Calculated properties

ordered Si0.5Sn0.5 (I-4m2, #119) by LAK -> electronic density of states near the Fermi level (within about 0.2 eV) 0.368 states/eV per atom, mean Fermi speed 12.76 10⁵ m/s
MnGe3S2Se2 (Imm2) by LDA -> net magnetic moment μ 0.6 Bohr magnetons per atom
Au4Cr (I4/m, #87), -0.5% uniaxial strain along [100] by PBEsol -> net magnetic moment μ 0.8 Bohr magnetons per atom
Al3PAsSb (Cm), on the lattice of Ga3PAsSb by MS2 -> theoretical bandgap 1.1 eV
NbSe2Te2W (P3m1, #156), +0.8% biaxial strain in the (0001) plane by rev-vdW-DF2 -> unit-cell parameter a 3.523 Å, lattice constant c 26.85 Å, ρ_calc 7.938 g/cm3, mean NN distance 2.666 Å, minimum distance from Se to its nearest neighbors 2.577 Å, longest Se bond length in the first coordination shell 2.624 Å
La4LuSc3Si4 (C2/m, #12) by PBE -> electronic density of states near the Fermi level (within about 0.4 eV) 1.060 states/eV per atom
C2N2TiW3 (P3m1, #156) by PET-OMAD-S (machine-learned potential) (remark: without LO-TO splitting) -> highest optical phonon frequency at Γ 722 cm^-1
GaVCGe (P3m1) by vdW-DF-cx -> net magnetic moment μ 0.1 Bohr magnetons per atom
SnSi4Ge5 (Cm), +1.5% uniaxial strain along [010] by PBEsol -> unit-cell parameter a 13.20 Å, b-axis length 4.055 Å, lattice constant c 9.754 Å, ρ_calc 4.350 g/cm3, mean NN distance 2.417 Å, minimum distance from Sn to its nearest neighbors 2.588 Å
GaInO6Sc2 (Cm, #8) by PBEsol -> theoretical bandgap 3.0 eV
MoS8Sn2W (Pmm2, #25) by r2SCAN -> electronic density of states near the Fermi level (within about 0.4 eV) 0.294 states/eV per atom
CsMgF3 (Pm-3m), +3% uniaxial strain along [111], other dimensions held by PBEsol (remark: doubtful) -> orientationally averaged effective hole mass (harmonic average) 1.288 m₀
BrCuHLi (R3m, #160) by PBE (remark: without LO-TO splitting) -> highest optical phonon frequency at Γ 1668 cm^-1
B5InP6 (P-62m, #189) by PBE+D3(BJ) -> ΔH_f 0.2 eV per atom
ordered InP0.5As0.5 (P3m1, #156) by HSE06 -> theoretical minimum direct band gap 0.673 eV
Al2BiLaO6 (R32, #155), at 8 GPa by PBE -> unit-cell parameter a 5.340 Å, lattice constant c 12.96 Å, ρ_calc 7.749 g/cm3, mean NN distance 2.002 Å, average nearest-neighbor distance at the 3-coordinate Bi site 2.404 Å
Ni4As3Bi (Pmm2), -1.5% uniaxial strain along [100] by PBE -> electronic density of states near the Fermi level (within about 0.2 eV) 0.614 states/eV per atom, E_strained − E_unstrained 0.949 meV/atom, uniaxial stress (tension positive) -1.282 GPa
Cd6S5Se (Cm, #8) by PBE (remark: doubtful: it includes the strain energy of another functional's geometry) -> ΔH_f -0.6 eV per atom
GaInSSe, two-dimensional structure, -1% biaxial strain in its plane by PBE -> E_vac − E_VBM 5.9 eV
Hf2N4NbV (C2/m, #12), -1.6% uniaxial strain along [010] by PBEsol -> net magnetic moment μ 0.0 Bohr magnetons per atom
GeMo (P2_13, #198) by PET-OMat-S (machine-learned potential) -> lowest optical phonon frequency at Γ (imaginary shown as negative) 112.2 cm^-1
IrSi2Ti (Pmn2_1, #31) by PBE -> electronic density of states near the Fermi level (within about 0.2 eV) 0.534 states/eV per atom
Sc4In3N7 (R3m) by r2SCAN (remark: doubtful: it includes the strain energy of another functional's geometry) -> ΔH_f -1.2 eV per atom
zinc-blende indium monophosphide (F-43m, #216), +2% uniaxial strain along [111] by PBEsol -> theoretical minimum direct band gap 0.441 eV [experimental value: unstrained InP (cubic, F-43m): band gap 1.34 eV (293 K)]
CHfMo5N5 (P3m1, #156) by PBE -> unit-cell parameter a 2.903 Å, lattice constant c 17.18 Å, ρ_calc 9.805 g/cm3, mean NN distance 2.191 Å, minimum distance from Mo to its nearest neighbors 2.176 Å, longest Mo bond length in the first coordination shell 2.223 Å
ScMoN3 (P4mm) by optB86b-vdW (remark: doubtful) -> electronic density of states near the Fermi level (within about 0.2 eV) 0.051 states/eV per atom
B6N5Sb (Cm, #8) by GFN1-xTB (tight binding) -> volume 11 Å^3/atom
aluminium nitride (P6_3/mmc, #194), at 3 GPa by r2SCAN+rVV10 -> unit-cell parameter a 3.090 Å, lattice constant c 6.735 Å, ρ_calc 2.444 g/cm3, mean NN distance 1.784 Å, average nearest-neighbor distance at the 3-coordinate Al site 1.784 Å [experimental value: AlN (P63mc) at ambient pressure: density 3.3 g/cm³ (ceramic, AlN > 97%); AlN (graphite-like (g-AlN), P63/mmc): a = 3.08 Å (film, few-monolayer epitaxial layer on nitrided Si(111))]
C2SiTa (P3m1, #156), +3% biaxial strain in the (0001) plane by PBE -> volume 13 Å^3/atom
PtSe4Zr (P-3m1, #164) by LDA (VWN) -> electronic density of states near the Fermi level (within about 0.2 eV) 0.184 states/eV per atom
N4NbTa2V (P3m1, #156), at 3 GPa by PBE -> electronic density of states near the Fermi level (within about 0.2 eV) 0.352 states/eV per atom
Sr2CaTi3O9 (P4/mmm), at 3 GPa by PBEsol -> unit-cell parameter a 3.859 Å, lattice constant c 11.57 Å, ρ_calc 4.845 g/cm3, mean NN distance 2.083 Å, minimum distance from Sr to its nearest neighbors 2.729 Å, longest Sr bond length in the first coordination shell 2.751 Å